Calculated properties

We ran LDA on Na2H2OSe in Pm (at 12 GPa) and found that its lattice constant a is 3.354 Å, its lattice constant b is 3.575 Å, its lattice constant c is 5.625 Å, its density is 3.570 g/cm³, its mean distance to the nearest neighbour is 1.558 Å and its shortest distance from H to its first shell of neighbours is 0.977 Å.